{"formula": "rock-salt BaSe", "sg": "Fm-3m", "case": "Ba migration by the interstitial mechanism, charge: 2, path: the easiest", "xc": "r²SCAN+rVV10 on a learned potential's paths", "migration barrier Em [eV]": 0.94}
{"formula": "AlAs", "case": "C interstitial migration, q=-2", "xc": "r²SCAN", "activation energy for 3D migration [eV]": 0.94}
{"formula": "calcite-type CrBO3", "case": "Cr vacancy migration, ion charge: 3, path: the easiest", "xc": "r²SCAN+U on a learned potential's paths", "migration barrier Em [eV]": 3.67}
{"formula": "monoclinic ZrO2", "case": "Cl–vacancy pair moving on the O sublattice, q=+1", "xc": "r²SCAN", "remark": "At the highest saddle the closed shell isn't the lowest electronic state; this method missed its lab check", "migration barrier in the (1 0 0) plane [eV]": 2.49}
{"formula": "3C-SiC", "case": "N–vacancy pair moving on the C sublattice, q=+2, unpaired electrons: 1", "xc": "r²SCAN", "remark": "this method missed its lab check", "activation energy for 3D migration [eV]": 4.55}
{"formula": "clinoenstatite (MgSiO3)", "case": "Mg vacancy migration, ion charge: 2, path: the easiest", "xc": "HSE06 on a learned potential's paths", "migration barrier Em [eV]": 1.23}
{"formula": "MgO", "case": "Li interstitial migration, q=+1", "xc": "RPA+ on r²SCAN's orbitals", "remark": "this method missed its lab check", "activation energy for 3D migration [eV]": 1.46}
{"formula": "diamond-cubic C", "sg": "Fd-3m", "case": "As–vacancy pair moving on the C sublattice, q=-1", "xc": "r²SCAN", "remark": "r2SCAN's barrier changed by -0.77 eV from the smaller supercell to the larger, so it may not be converged in the cell's size", "migration barrier for 3D diffusion [eV]": 8.46, "energy of the highest saddle point for an impurity jump [eV]": 8.46}
{"formula": "ordered zincblende GaInAs2", "case": "S interstitial migration, q=0", "xc": "HSE", "migration barrier in the (0 0 1) plane [eV]": 0.90}
{"formula": "monoclinic HfO2", "case": "Sn interstitial migration, q=+4", "xc": "RPA+ on r²SCAN's orbitals", "remark": "this method missed its lab check", "migration barrier in the (-1 0 2) plane [eV]": 2.65}
{"formula": "corundum Al2O3", "case": "Mo interstitial migration, q=+3, unpaired electrons: 3", "xc": "RPA+ on r²SCAN's orbitals", "remark": "1 of the search's elastic bands or relaxations gave no result, which could hide a lower path; this method missed its lab check", "energy barrier to migration along [0 0 1] [eV]": 3.85}
{"formula": "cuprite Cu2O", "sg": "Pn-3m", "case": "Si interstitial migration, q=0", "xc": "r²SCAN", "remark": "The search reached its limit of time before it had tried every likely hop, so a lower path is likelier than usual; The lowest form's or the saddle's largest moves, in the smaller cell and then in HSE06, add up to over 0.8 Å, so HSE06's value is less sure", "migration barrier for 3D diffusion [eV]": 2.46}
{"formula": "garnet Al5Y3O12", "sg": "Ia-3d", "case": "Br interstitial migration, q=-1", "xc": "HSE", "remark": "In r2SCAN a form with the displaced host atom further from the guest, or the host further rearranged, lies up to 0.9 eV below the lowest compact form", "migration barrier for 3D diffusion [eV]": 1.13}
{"formula": "AlN", "case": "Ga–vacancy pair moving on the Al sublattice, q=-3", "xc": "RPA+ on r²SCAN's orbitals", "remark": "this method missed its lab check", "migration barrier in the (0 0 1) plane [eV]": 2.16}
{"formula": "rutile TiO2", "sg": "P4_2/mnm", "case": "Si interstitial migration, q=+4", "xc": "HSE", "migration energy (Em) parallel to [0 0 1] [eV]": 0.25}
{"formula": "β-Ga2O3", "case": "Mn interstitial migration, q=+3, unpaired electrons: 4", "xc": "HSE", "remark": "this method missed its lab check", "energy barrier to migration along [0 1 0] [eV]": 0.57}
{"formula": "Zr2Y2N3", "sg": "C2/m", "case": "N interstitial migration, path: the easiest", "xc": "r²SCAN on a learned potential's paths", "migration barrier Em [eV]": 1.19}
{"formula": "Rb2Bi2Se3O9F2", "sg": "Cm", "case": "Rb vacancy migration, ion charge: 1, path: the easiest", "xc": "HSE06 on a learned potential's paths", "migration barrier Em [eV]": 0.84}
{"formula": "β-Si3N4", "sg": "P6_3/m", "case": "Pt interstitial migration, q=0", "xc": "r²SCAN", "migration energy (Em) parallel to [0 0 1] [eV]": 0.48}
{"formula": "hexagonal BN", "case": "Zn interstitial migration, q=0", "xc": "HSE", "remark": "this method missed its lab check", "migration barrier in the (0 0 1) plane [eV]": 0.06}
{"formula": "ilmenite-type VCuO3", "sg": "R-3", "case": "Cu vacancy migration, ion charge: 1, path: the easiest", "xc": "HSE06 on a learned potential's paths", "migration barrier Em [eV]": 0.33}
{"formula": "ZnTe", "sg": "F-43m", "case": "W migration by the interstitial mechanism, zinc-blende, charge 0, unpaired electrons: 4", "xc": "r²SCAN", "remark": "The search reached its limit of time before it had tried every likely hop, so a lower path is likelier than usual", "migration barrier for 3D diffusion [eV]": 0.79}
{"formula": "AlAgTe2", "sg": "I-42d", "case": "Ag interstitial migration, ion charge: 1, path: the easiest", "xc": "HSE06 on a learned potential's paths", "migration barrier Em [eV]": 0.18}
{"formula": "beta1-Cu3Al", "sg": "Fm-3m", "case": "Cu migration by the vacancy mechanism, path: the easiest", "xc": "r²SCAN on a learned potential's paths", "migration barrier Em [eV]": 0.54}